When a H interstitial adjacent to Sn replacing Ga in hexagonal GaN (charge +1, spin 1/2, about Cs symmetry, nucleus: Ga with 4 N at 1.93 to 1.97 Å, 3.2 Å from the atom with the most spin) is calculated with PBEsol on HSE06 geometries (remark: this charge is never the stable one; the isotropic part lacks core polarization), the A_iso(⁶⁹Ga) is -12.1 MHz and the ⁶⁹Ga anisotropic hyperfine parameter b (A∥ = a + 2b) is -0.54 MHz.